crystal & symmetry & case & experimental value & theory & remark & result \\
\hline
BaAlSiH & P3m1 & -0.8% uniaxial strain along [0001] & - & PBEsol on HSE06 bands + spin-orbit coupling & - & electron mobility averaged over all directions at 300 K 129.6 cm²/Vs; μn (∥ stress, 300 K) 48.37 cm²/Vs; average electron mobility perpendicular to the stress at 300 K 170.2 cm²/Vs; direction-averaged hole drift mobility at 300 K 109.6 cm²/Vs; μh along the stress axis at 300 K 71.27 cm²/Vs; average hole mobility perpendicular to the stress at 300 K 128.7 cm²/Vs \\
rutile tin dioxide & - & at 1.5 GPa & SnO2 (P42/mnm): electron mobility = 250 cm²/(V s) (n-type); SnO2 (P42/mnm) at ambient pressure: electron mobility = 250 cm²/(V s) (bulk, approximate value); SnO2 (rutile, P42/mnm): electron mobility = 240 cm²/(V s) (highest reported, undoped) & PBEsol on HSE06 bands + spin-orbit coupling & - & electron mobility averaged over all directions at 300 K 334.9 cm²/Vs; electron mobility in the ab plane at 300 K 286.3 cm²/Vs; c-axis component of the electron mobility tensor at 300 K 432.0 cm²/Vs \\
trigonal GaScYN3 & P3m1 & - & - & PBEsol on HSE06 bands + spin-orbit coupling & - & electron mobility averaged over all directions at 300 K 306.1 cm²/Vs; electron mobility in the ab plane at 300 K 304.3 cm²/Vs; c-axis component of the electron mobility tensor at 300 K 309.9 cm²/Vs; direction-averaged hole drift mobility at 300 K 148.4 cm²/Vs; in-plane (ab) hole mobility at 300 K 64.84 cm²/Vs; out-of-plane (c-axis) hole mobility at 300 K 315.6 cm²/Vs \\
rock salt calcium sulfide & Fm-3m & - & - & PBEsol on HSE06 bands + spin-orbit coupling & - & electron mobility averaged over all directions at 300 K 80.84 cm²/Vs; μn (∥ stress, 300 K) 80.84 cm²/Vs; average electron mobility perpendicular to the stress at 300 K 80.84 cm²/Vs \\
Be2C & Fm-3m & +0.8% biaxial strain in the (001) plane & - & PBEsol on HSE06 bands + spin-orbit coupling & - & electron mobility averaged over all directions at 300 K 2143 cm²/Vs; electron mobility at 300 K averaged over directions in the strained plane 2733 cm²/Vs; direction-averaged hole drift mobility at 300 K 922.9 cm²/Vs; μp (∥ strained plane, avg., 300 K) 986.7 cm²/Vs; μh,⊥ (⊥ to strained plane, T = 300 K) 795.2 cm²/Vs \\
cubic boron nitride & - & under biaxial strain of -4.5% in the (001) plane & BN (cubic, F-43m): hole mobility = 500 cm²/(V s) (300 K, p-type, acceptor concentration 5e18 cm-3); unstrained BN (cubic, F-43m): electron mobility = 200 cm²/(V s) (300 K) & PBEsol on HSE06 bands + spin-orbit coupling & - & electron mobility averaged over all directions at 300 K 2027 cm²/Vs; electron mobility at 300 K averaged over directions in the strained plane 1673 cm²/Vs; electron drift mobility at 300 K, perpendicular to the strain plane 2737 cm²/Vs; direction-averaged hole drift mobility at 300 K 825.6 cm²/Vs; μp (∥ strained plane, avg., 300 K) 749.0 cm²/Vs \\
zinc blende silicon carbide & - & at 10 GPa & SiC (3C, F-43m) at ambient pressure: electron mobility = 1000 cm²/(V s) (300 K, Hall mobility); SiC (β (cubic), F-43m) at ambient pressure: hole mobility = 50 cm²/(V s) & PBEsol on HSE06 bands + spin-orbit coupling & - & electron mobility averaged over all directions at 300 K 2194 cm²/Vs; direction-averaged hole drift mobility at 300 K 157.0 cm²/Vs \\
wurtzite boron phosphide & - & - & BP (F-43m): electron mobility = 120 cm²/(V s) (300 K, drift mobility, purest material); BP (sphalerite, F-43m): hole mobility = 70 cm²/(V s) (300 K, low-temperature form); BP (zincblende, F-43m): electron mobility = 40 cm²/(V s) (300 K, approximate) & PBEsol on HSE06 bands + spin-orbit coupling & doubtful & electron mobility averaged over all directions at 300 K 3394 cm²/Vs; electron mobility in the ab plane at 300 K 2705 cm²/Vs; c-axis component of the electron mobility tensor at 300 K 4772 cm²/Vs; direction-averaged hole drift mobility at 300 K 1948 cm²/Vs; in-plane (ab) hole mobility at 300 K 2098 cm²/Vs \\
rock salt strontium telluride & - & - & - & PBEsol on HSE06 bands + spin-orbit coupling & - & electron mobility averaged over all directions at 300 K 70.57 cm²/Vs; electron mobility at 300 K averaged over directions in the strained plane 70.57 cm²/Vs; electron drift mobility at 300 K, perpendicular to the strain plane 70.57 cm²/Vs; direction-averaged hole drift mobility at 300 K 52.62 cm²/Vs; μp (∥ strained plane, avg., 300 K) 52.62 cm²/Vs; μh,⊥ (⊥ to strained plane, T = 300 K) 52.62 cm²/Vs \\
zinc blende boron arsenide & - & under biaxial strain of +0.8% in the (111) plane & - & PBEsol on HSE06 bands + spin-orbit coupling & - & electron mobility averaged over all directions at 300 K 1319 cm²/Vs; electron mobility at 300 K averaged over directions in the strained plane 1354 cm²/Vs; electron drift mobility at 300 K, perpendicular to the strain plane 1248 cm²/Vs; direction-averaged hole drift mobility at 300 K 3183 cm²/Vs; μp (∥ strained plane, avg., 300 K) 1789 cm²/Vs; μh,⊥ (⊥ to strained plane, T = 300 K) 5971 cm²/Vs \\
zinc-blende ZnS & F-43m & +6.75% shear strain between [001] and [110] & unstrained ZnS (cubic, F-43m): hole mobility = 0.001 m²/(V s) (298 K); unstrained ZnS (sphalerite, F-43m): electron mobility = 180 cm²/(V s) (298 K) & PBEsol on HSE06 bands + spin-orbit coupling & - & electron mobility averaged over all directions at 300 K 445.3 cm²/Vs; direction-averaged hole drift mobility at 300 K 76.33 cm²/Vs \\
antifluorite sodium sulfide & Fm-3m & - & - & PBEsol on HSE06 bands + spin-orbit coupling & - & electron mobility averaged over all directions at 300 K 83.53 cm²/Vs \\
rutile GeO2 & P42/mnm & - & - & PBEsol on HSE06 bands + spin-orbit coupling & - & electron mobility averaged over all directions at 300 K 400.3 cm²/Vs; electron mobility in the ab plane at 300 K 351.1 cm²/Vs; c-axis component of the electron mobility tensor at 300 K 498.7 cm²/Vs; electron mobility at 300 K averaged over directions in the strained plane 424.9 cm²/Vs; electron drift mobility at 300 K, perpendicular to the strain plane 351.1 cm²/Vs \\
tetragonal Al2ScN3 & I-4m2 & uniaxial strain ∥ [110]: -1% & - & PBEsol on HSE06 bands + spin-orbit coupling & - & electron mobility averaged over all directions at 300 K 451.4 cm²/Vs; μn (∥ stress, 300 K) 464.5 cm²/Vs; average electron mobility perpendicular to the stress at 300 K 444.9 cm²/Vs; direction-averaged hole drift mobility at 300 K 26.02 cm²/Vs; μh along the stress axis at 300 K 21.75 cm²/Vs; average hole mobility perpendicular to the stress at 300 K 28.16 cm²/Vs \\
wurtzite InN & P63mc & -1.2% biaxial strain in the (0001) plane & InN (wurtzite, P63mc): electron mobility = 3200 cm²/(V s) (298 K, low doping); unstrained InN (wurtzite, P63mc): hole mobility = 30 cm²/(V s) (300 K) & PBEsol on HSE06 bands + spin-orbit coupling & - & electron mobility averaged over all directions at 300 K 4365 cm²/Vs; electron mobility at 300 K averaged over directions in the strained plane 4198 cm²/Vs; electron drift mobility at 300 K, perpendicular to the strain plane 4700 cm²/Vs; direction-averaged hole drift mobility at 300 K 61.76 cm²/Vs; μp (∥ strained plane, avg., 300 K) 68.88 cm²/Vs; μh,⊥ (⊥ to strained plane, T = 300 K) 47.50 cm²/Vs \\
monoclinic AlBN2 & Cm & under biaxial strain of +1% in the (001) plane & - & PBEsol on HSE06 bands + spin-orbit coupling & - & electron mobility averaged over all directions at 300 K 147.3 cm²/Vs; electron mobility at 300 K averaged over directions in the strained plane 172.8 cm²/Vs; electron drift mobility at 300 K, perpendicular to the strain plane 96.20 cm²/Vs \\